Simulation summary

Q: What does r2SCANh give for AgMgF5 (C2/c, no. 15)?
A: The calculated Eg is 2.83 eV.

Q: What does r2SCAN give for LiHoMgWN4 (Pc) (remark: 4f levels left out)?
A: The calculated Eg is 3.11 eV.

Q: What does HSE06 give for PbBi6O12 (P-1)?
A: The calculated Eg is 2.12 eV.

Q: What does HSE06 give for PtBP (Cmc2_1, no. 36) (no spin)?
A: The calculated Eg is 0.00 eV.

Q: What does DD-r2SCANH with spin-orbit coupling give for SrCN2 (Pnnm, no. 58)?
A: The calculated Eg is 6.12 eV.

Task: estimate the HSE06 result for LaMnSbO (P4/nmm, no. 129).
Answer: calculated Eg 1.22 eV

Task: estimate the r2SCAN result for NaAgIn2O4 (P6_3/mmc, no. 194).
Answer: calculated Eg 1.21 eV

Q: What does HSE06 give for NaPrCd2S4 (P-3m1, no. 164) (remark: 4f levels left out)?
A: The calculated Eg is 2.71 eV.

Q: What does HSE06+D3 give for BiCuSe2 (Pnma, no. 62)?
A: The calculated Eg is 1.10 eV.

Measurements on MoTe2 (P63/mmc) find a band gap of 1.0 eV (2H, indirect, bulk).
Task: estimate the DD-r2SCANH with spin-orbit coupling result for 2H-MoTe2 (P6_3/mmc, no. 194).
Answer: calculated Eg 1.14 eV

Q: What does HSE06 give for TiTa2W3RuOs2Sn (P4/nmm, no. 129)?
A: The calculated Eg is 0.00 eV.

Task: estimate the HSE06 result for Rb2CdZn2GeTe6 (C2/c, no. 15).
Answer: calculated Eg 1.29 eV

Q: What does HSE06 give for ZnBe3Te4 (P-43m, no. 215)?
A: The calculated Eg is 2.64 eV.

In experiments on Bi2O3 (P21/c), the band gap is 2.85 eV (α, monoclinic).
Q: What does r2SCANh give for α-Bi2O3?
A: The calculated Eg is 3.47 eV.

Q: What does HSE06 give for Tl3VSe4 (Pnma)?
A: The calculated Eg is 2.17 eV.

Q: What does PBEsol give for Hf5ReOs4 (R-3m, no. 166)?
A: The calculated Eg is 0.00 eV.

Task: estimate the HSE06 result for Sr2Ca2Dy2NiAl2O11 (C2/m, no. 12) (remark: 4f levels left out).
Answer: calculated Eg 4.42 eV

Q: What does HSE06 give for Cu2CdGeSe2S2 (C2, no. 5)?
A: The calculated Eg is 1.20 eV.

When B2O3 (phase not stated) is measured, the band gap is 9.0 eV.
Q: What does HSE06 give for B2O3 (Ia-3, no. 206)?
A: The calculated Eg is 8.26 eV.

Q: What does r2SCAN give for RbNaAl2(CN2)4 (P4_122, no. 91)?
A: The calculated Eg is 4.48 eV.

Q: What does HSE06 give for GaO(NO3) (Pca2_1, no. 29)?
A: The calculated Eg is 4.83 eV.

Q: What does G0W0 with spin-orbit coupling give for TeS2 (P-3m1)?
A: The calculated Eg is 0.44 eV.

Task: estimate the r2SCAN result for Fe4N (I4/mmm, no. 139).
Answer: calculated Eg 0.00 eV

Q: What does r2SCAN give for Pt4ZnSi3 (Pm, no. 6)?
A: The calculated Eg is 0.00 eV.

Task: estimate the r2SCAN result for Y2SeS2 (P-3m1, no. 164).
Answer: calculated Eg 2.24 eV

Task: estimate the r2SCAN+U result for Ca2Tm2Cu5O10 (P2_1/c, no. 14) (remark: 4f levels left out).
Answer: calculated Eg 1.85 eV

Task: estimate the G0W0 with spin-orbit coupling result for SrO2 (Immm, no. 71).
Answer: calculated Eg 5.61 eV

Q: What does r2SCAN give for CsKPdC2 (C2/m, no. 12)?
A: The calculated Eg is 1.71 eV.

Task: estimate the r2SCAN result for Ba3LaPd3Si20 (Pm-3n).
Answer: calculated Eg 0.00 eV

Q: What does HSE06 give for NH4GeBO4 (Pna2_1, no. 33)?
A: The calculated Eg is 6.33 eV.

Q: What does DD-r2SCANH with spin-orbit coupling give for RbKSi6As6 (Pmc2_1, no. 26)?
A: The calculated Eg is 2.24 eV.

Q: What does HSE06 give for TmOI (P4/nmm, no. 129) (remark: 4f levels left out)?
A: The calculated Eg is 4.27 eV.